Simulation summary

Formula, System, Functional, Remark, Result
aqueous-phase rupture of the Si–O linkage by HF in aluminum silicate modeled as the cluster SiF3-OAl(OH)2(H2O), "3 additional explicit H₂O, etchant at 1 mol L⁻¹, associative reaction path", r²SCAN-D4/SMD//B3LYP-D4, "this method missed its lab check; in ωB97M-V/SMD it lies below a neighboring minimum, so is no barrier from that side; includes the metal's uptake of water; the metal may hold too few waters; forms with a further bridge, which can be much lower, were left out", "Gibbs energy of the fourth transition state relative to the separated reactants (H transfer, 25 °C) -34.9 kJ/mol"
"β-Ga2O3 film (C2/m phase, (100) orientation, free-standing, 6 cation layers)", "indexed on a 12.2 × 3.0 × 5.8 Å cell, 2×1 cell, bare, doped with 1 Si for Ga and 1 N for O per 35 Å² cell, dopants in the second cation layer", PBEsol on r²SCAN+rVV10 geometries, the same calculation in r2SCAN+rVV10 missed its lab check, segregation energy from the film's middle (negative if favorable) -0.133 eV per Si